Computed values

Formula & System & Theory & Remark & H Bader charge [e] \\
\hline
interstitial H in a-InGaZnO$_4$ cooled at a rate of 3 K ps⁻¹ & q = 0, d(H–Zn) = 1.66 Å, d$_{min}$(H···O) = 2.10 Å & DFT-r2SCAN & a learned potential made the glass & -0.15 \\